1. ordered ZnS₀.₈Se₀.₂ (Imm2): Stillinger-Weber (force field) lowest zone-center optical phonon frequency (negative if imaginary) 68.51 cm^-1
2. RbKNaP (P63mc): PET-OMAD-S (machine-learned potential) ΔHf -0.25 eV per atom
3. magnesium monoxide (Fm3̄m), sheared by +1.5% between the [001] and [110] axes: DFT (LDA) total (electronic + ionic) dielectric constant 9.3 [expt.: unstrained MgO (Fm-3m): static permittivity = 9.8 (bulk)]
4. ZnSn₂PbSeS₃ (Cm): DFT-HSE06 cell volume per atom 26.3 Å3/atom